With r2SCAN+SOC, we obtain for tetragonal CuAgIn₁₂Bi₂ (space group No. 139) (remark: doubtful: it includes the strain energy of another functional's geometry) an energy of mixing from AgIn6Bi and CuIn6Bi in the P4/mmm structure of -2.818 meV/atom.